Calculated properties

Crystal	Space group	Theory	Result
tetragonal BaPtZnGe₂	I-4m2	r²SCAN	partial DOS of Ba 5d states at E_F per eV and Ba atom 0.42; partial DOS of Pt 5d states at E_F per eV and Pt atom 0.33; partial DOS of Zn 3d states at E_F per eV and Zn atom 0.018; partial DOS of Ge 4s states at E_F per eV and Ge atom 0.046; partial DOS of Ge 4p states at E_F per eV and Ge atom 0.44
monoclinic Ba₂Rh₂Ga₃	P2₁/c	r²SCAN	enthalpy of formation -0.6 eV/atom
triclinic C₁₇H₁₁Cl₃N₂O₃	P-1	r2SCAN+rVV10	per-atom electron population of the occupied C(2p) states 2.6; occupied C 2p band center relative to the valence band maximum -5.09 eV; per-atom electron population of the occupied H(1s) states 0.7; occupied H 1s band center relative to the valence band maximum -5.80 eV; per-atom electron population of the occupied O(2p) states 4.6; occupied O 2p band center relative to the valence band maximum -3.47 eV
scheelite-type NH₄TcO₄	-	r2SCAN+rVV10 shifted to the HSE06 gap	direct absorption onset at α = 1 μm⁻¹ 4.98 eV; calculated blueshift of the absorption onset from the bandgap 0.14 eV; direct absorption onset at α = 10 μm⁻¹ 5.06 eV; direct-transition absorption coefficient α(589 nm) 0.00 per μm; ideal solar cell efficiency η (thickness L = 0.5 μm, direct absorption) 0.0 %